Computed values

[transition-state theory on optB88-vdW//r2SCAN+rVV10 (no better than guessing on published processes)] uncovered Cu(111) compared with a SiOCH surrogate, methylated amorphous SiO₂ carrying 2.8 Si-bound CH₃ and 1.4 OH per nm², initial uptake of RuO4 after the inhibitor 3-hexyne (100 Pa; a layer with a one-molecule gap in each cell wherever it stays), precursor partial pressure 10 Pa (remark: r2SCAN+rVV10 missed its lab check on sticking probabilities; first steps on ideal surfaces, not a film's selectivity; one patch of a glass that a learned potential made; the slab may have a lower form; this approach missed its lab check on selectivity; uptake on Cu(111) may be too high; uptake on SiOCH may be too low): base-10 logarithm of the uptake rate on Cu(111) relative to SiOCH at 150 °C = 12.0, base-10 logarithm of the uptake rate on Cu(111) relative to SiOCH at 250 °C = 10.5, base-10 logarithm of the uptake rate on Cu(111) relative to SiOCH at 350 °C = 9.5